Formula	Symmetry	Case	Theory	Remark	Result
HfZr2S3Se3	-	sheet	DFT-LDA	-	conduction band minimum below the vacuum level 5.4 eV
ordered Cs₁.₅Rb₀.₅Te	P-4m2	antimony incorporated on the tellurium sublattice (SbTe), sublattice concentration 1/8	HSE	doubtful	calculated widest band gap in the vicinity of the Fermi level 1.004 eV
CdMn2Br6	C2/m	sheet, 1 layer	rev-vdW-DF2	-	conduction band minimum below the vacuum level 4.6 eV
SrIrZnO5	C2/c	neutral O vacancy (site 1 of 3), 32-atom cell, from the pure elements	r2SCAN+D3(BJ)	-	formation energy 2.8 eV
Co3Si	P63/mmc	Pd substituting for Si, 1 in 6	AM05	-	electronic density of states near the Fermi level (within about 0.4 eV) 1.309 states/eV per atom; degree of spin polarisation around EF -53.56 %; total magnetic moment per cell 20.97 μB; largest atomic spin magnetic moment 1.217 μB
intermetallic Np₂Pt₂In	P4/mbm	-	vdW-DF2	not the ground state	electronic density of states near the Fermi level (within about 0.2 eV) 1.460 states/eV per atom; degree of spin polarisation around EF 59.08 %; largest atomic spin magnetic moment 3.550 μB
calcium cobalt manganese germanide (CaCoMnGe₂)	I-4m2	-	WC	-	electronic density of states near the Fermi level (within about 0.2 eV) 0.472 states/eV per atom; degree of spin polarisation around EF -13.48 %; largest atomic spin magnetic moment 2.620 μB
lead tin mercury telluride (Pb₃Sn₂HgTe₆)	Pm	-	HSEsol	-	electronic density of states near the Fermi level (within about 0.4 eV) 0.095 states/eV per atom
Zr₄InC₂S	P-6m2	neutral missing zirconium atom (VZr) (site 1 of 2), 32-atom cell, μi = μi(pure element)	PET-OMat-S (machine-learned potential)	-	formation energy 4.4 eV
calcium copper oxide (Ca₃Cu₂O₅)	Immm	-	GGA-PBEsol	-	electronic density of states near the Fermi level (within about 0.4 eV) 0.191 states/eV per atom
ordered In₀.₅Al₀.₅Se	R3m	(11-20) facet, d_slab = 3.7 Å	r2SCAN-L	doubtful: it includes the strain energy of another functional's geometry	γ_surf 0.1 J/m²
Heusler MgNi₂In	-	(110) facet, d_slab = 4.3 Å	r²SCAN	-	γ_surf 1.2 J/m²
thortveitite-type Ca2As2O7	C2/m	-	DD-RSH-CAM	-	calculated widest band gap in the vicinity of the Fermi level 8.326 eV; calculated E_gap (HOMO-LUMO) 8.326 eV
intermetallic Pd₈Au	I4/mmm	(100) facet, d_slab = 16.5 Å	WC	-	work function Φ 4.8 eV
CdGa₂Se₂Te₂	C2	neutral missing cadmium atom (VCd), 35-atom host supercell	r²SCAN	-	calculated widest band gap in the vicinity of the Fermi level 1.585 eV; calculated E_gap (HOMO-LUMO) 0.000 eV
intermetallic TaNi₂Zn	P4/mmm	-	PBEsol+DMFT	-	long-time d-shell moment in the paramagnet (maximum over sites) 0.051 μB; largest instantaneous d-electron local moment 0.987 μB; quasiparticle mass enhancement factor m*/mb 1.207